First-principles data

| crystal | space group | method | result |
|---|---|---|---|
| Ag3Cu8AuO6 | P-1 | AMSET without the carriers' screening of phonons (r2SCAN's bands fitted to HSE06's, with spin-orbit coupling) | μn at 600 K from AMSET 13 cm2/V·s; peak n-type thermoelectric power factor S²σ at 600 K from AMSET 8.9 μW/(cm K²); n-type Seebeck coefficient S (10¹⁹ cm⁻³, 600 K, AMSET) -423 uV/K; peak n-type ZT at 600 K with an assumed lattice thermal conductivity 0.40; μe (AMSET, 600 K, second-best axis) 12 cm2/V·s; intrinsic electron–polar-phonon scattering rate at 600 K 116.2 per ps |
| TlCuO | C2/c | r2SCAN+U | density ρ 7.95 g cm⁻³; E_hull (compound itself excluded from the hull) 21 meV per atom |